First-principles data

With DFT-PBEsol, we obtain for the (100) surface plane of orthorhombic PdSr2Ba3 (Immm) (d_slab = 8.7 Å) a γ_surf of 0.5 J m-2.
With DFT-r2SCAN, we obtain for the (101) surface plane of tetragonal Co4LaCaGe4 (P4/mmm) (d_slab = 3.7 Å) a γ_surf of 1.5 J m-2.
Calculations on the (10-10) surface plane of hexagonal Cu2V (P6/mmm) (d_slab = 10.7 Å) with WC (remark: doubtful: it includes the strain energy of another functional's geometry) yield a γ_surf of 2.6 J m-2.
With rMS-RPBEl, we obtain for the (101) surface of Ta4Mo (I4/mmm) (9.5 Å film) (remark: doubtful: it includes the strain energy of another functional's geometry) a γ_surf of 2.9 J m-2.
Calculations on the (110) surface plane of tetragonal Cu2HfSc3 (P4mm) (d_slab = 4.5 Å) with DFT-PBEsol yield a γ_surf of 1.4 J m-2.
With HISS, we obtain for the (001) surface plane of orthorhombic perovskite CrScO3 (d_slab = 5.0 Å) (remark: not the ground state; doubtful: it includes the strain energy of another functional's geometry) a γ_surf of 1.9 J m-2.
Calculations on the (110) surface plane of tetragonal MoWNbTa (P4mm) (d_slab = 11.3 Å) with TM (remark: doubtful: it includes the strain energy of another functional's geometry) yield a γ_surf of 3.2 J m-2.
With DFT-r2SCAN, we obtain for the (110) surface of NH4At (P-43m) (12.3 Å film) a γ_surf of 0.2 J m-2.
Calculations on the (101) surface of ScTiP (P4/nmm) (13.1 Å film) with PET-OMAD-S (machine-learned potential) yield a γ_surf of 2.0 J m-2.
With DFT-r2SCAN, we obtain for the (11-20) surface plane of rhombohedral ZnCd3S4 (R3m) (d_slab = 4.0 Å) a γ_surf of 0.4 J m-2.
With DFT-HSE06, we obtain for the (010) surface plane of monoclinic Sc2Sr2O5 (C2/m) (d_slab = 8.2 Å) a γ_surf of 1.0 J m-2.
With DFT-PBEsol, we obtain for the (110) surface plane of tetragonal Pt3Co2 (I4/mmm) (d_slab = 7.6 Å) a γ_surf of 2.5 J m-2.